First-principles data

Crystal, Space group, Case, Theory, Surface energy [J/m²]
Bi6SeO12, R-3, (11-20) surface, r²SCAN, 0.27